First-principles data

compound, space group, case, functional, remark, mean electron mass [m_e]
MgZn2Te3, "P3m1, #156", -, PBEsol, -, 0.10
w-BN, "P6_3mc, #186", -1.2% uniaxial strain along [1-100], GFN1-xTB (tight binding), -, 1.25
GaAlS3, "Pmn2_1, #31", -, PBE, -, 0.31
ordered SrHf0.5Ti0.5O3, "Amm2, #38", +2% biaxial strain in the (001) plane, LDA, doubtful, 2.11
ordered GeTe0.5Se0.5, "Pmc2_1, #26", -, vdW-DF-C09, -, 0.23
Cs2TiCl6, "Fm-3m, #225", at 6 GPa, PBE, -, 2.07
GeZrO4, "P-4m2, #115", -, PBE+U, -, 0.26
CaCdF4, "R-3m, #166", +0.75% biaxial strain in the (10-10) plane, PBE, -, 0.56
CsKH6SnO6, "R3, #146", +2% biaxial strain in the (0001) plane, PBE, -, 0.44
Ga6PAs5, "P3m1, #156", -, PBEsol+D3(BJ), -, 0.04
Al2PSb, P3m1, "-1.5% uniaxial strain along [11-20], other dimensions held", PBEsol, doubtful: the gap is so narrow that the bands may be inverted, 0.17
ordered W0.25Mo0.75O3, "Pm, #6", -, rVV10, -, 0.95
YScGaN3, "Imm2, #44", -, WC, -, 0.35
Na2KBiF6, "Fm-3m, #225", -, PBEsol, -, 1.45
InAlGaAs3, "Cm, #8", -, PBE, doubtful: the gap is so narrow that the bands may be inverted, 0.03
NaAg3I4, "P-43m, #215", -, r²SCAN, -, 0.24
Zn2CdTe3, Cmc21, -, PBEsol+D3(BJ), -, 0.07
Ga5YN6, "P3m1, #156", -, LDA, -, 0.17
ordered Ba0.5Sr0.5TiO3, "I4mm, #107", +3% shear strain between [001] and [100], LDA, -, 0.56
Cd2SeSO8, Amm2, "+1.6% biaxial strain in the (001) plane, other dimensions held", PBE+D3(BJ), -, 0.41
B3P2As, "Imm2, #44", -, rev-vdW-DF2, doubtful, 0.31
HfZrN2Br2, -, "sheet, +6% uniaxial strain in its plane, at right angles to a shortest lattice vector", LDA, -, 0.63
PbSrHfSnO6, "Pmmm, #47", -, vdW-DF-cx, -, 0.46
ordered CsCl0.5Br0.5, "P4mm, #99", -, LDA, doubtful: the result may have an error that comes from the set-up or the analysis, 0.49
HfZrTi2O8, C2/m, -0.5% biaxial strain in the (100) plane, LAK, -, 0.99
La2PbTiO6, "R-3, #148", "+3.6% biaxial strain in the (0001) plane, other dimensions held", PBE, -, 2.82
InGa3Al2N6, "Cm, #8", -, PBE, -, 0.18
SrMg2P2, "P-3m1, #164", on the lattice of SrMg2As2, PBEsol+D3(BJ), -, 0.39
SrAgSeH, P4/nmm, -, PBE, -, 0.19
ordered Zr0.25Ti0.75O2, "P-4m2, #115", at 8 GPa, PBE, -, 0.64
ordered CuIn0.5Ga0.5O2, "P2/m, #10", -3% uniaxial strain along [100], r²SCAN, -, 0.49
YSc2AlN4, "Cm, #8", "+1.5% biaxial strain in the (100) plane, other dimensions held", r²SCAN, -, 0.32